DFT results

According to SOGGA, tetragonal YNbO₄ (yttrium orthoniobate) [No. 141] has an average ε_∞ of 4.078, an orientationally averaged refractive index in the long-wavelength limit of 2.019 and a birefringence (n_e − n_o) of 0.162. According to mBJ, rhombohedral CaHgI₂ [No. 166] has a hole effective mass (harmonic mean over directions) of 2.916 m₀. According to r²SCAN, scheelite-type yttrium vanadate has an E_f of -3.3 eV atom⁻¹. At the optB88-vdW level, orthorhombic TiCuZnSn [No. 47] shows a volume of 16 Å³/atom. According to HSEsol, trigonal CuInS₂ (copper indium disulfide) [No. 156] has a calculated lowest direct band-gap energy E_dir of 1.801 eV. As measured, CuInS2 (chalcopyrite, I-42d) has a band gap of 1.5 eV. According to r2SCANh, trigonal RbScCdF₆ [No. 149] has a calculated bandgap of 7.0 eV. According to LDA, cubic Mo₃Pd [No. 223] has an electronic density of states near the Fermi level (within about 0.2 eV) of 0.996 states/eV per atom. At the r2SCAN+D3(BJ)+SOC level, hexagonal MoSTe [No. 187] shows a calculated bandgap of 0.0 eV. At the PBEsol level, CdY2Ag [P4/mmm] (+1.2% biaxial strain in the (001) plane) shows an electronic density of states near the Fermi level (within about 0.2 eV) of 0.964 states/eV per atom, an average Fermi velocity of 2.909 10⁵ m/s, an E(ε) − E(0) of 1.659 meV atom⁻¹ and an average in-plane stress (tensile positive) of 1.075 GPa. According to LDA, tetragonal SrPtGe₃ [No. 107] (cell parameters taken from SrNiGe₃) has an electronic density of states near the Fermi level (within about 0.2 eV) of 0.285 states/eV per atom. According to r2SCAN+D3(BJ), trigonal TeAsF [No. 156] (remark: without LO-TO splitting) has a highest Γ-point phonon frequency of 261 1/cm. At the r2SCAN+D3(BJ) level, ε-indium(II) selenide [No. 187] ((0001) plane strained biaxially by +1.2%) shows an E(ε) − E(0) of 2.148 meV atom⁻¹ and an average in-plane stress (tensile positive) of 0.973 GPa. At the SG4 level, B2 CoGa [No. 221] (under an applied pressure of 3 GPa) (remark: without LO-TO splitting) shows a highest Γ-point phonon frequency of 255 1/cm. According to r²SCAN, Ga2AlNP2 [Imm2] has a hole effective mass (harmonic mean over directions) of 0.278 m₀. According to HSE06, Sc2Se [P63mc] (on the lattice of Sc2S) has an electronic density of states near the Fermi level (within about 0.2 eV) of 0.698 states/eV per atom. At the r²SCAN level, Zr2AgAl [P4/mmm] (+0.5% uniaxial strain along [110]) shows a unit-cell parameter a of 3.071 Å, a unit-cell edge length c of 8.227 Å, a theoretical density of 6.791 g/cm3, a nearest-neighbor distance averaged over all atoms of 2.972 Å, a distance from silver to the closest atom in its first coordination shell of 3.016 Å and a distance from Ag to its farthest first-shell neighbor of 3.071 Å.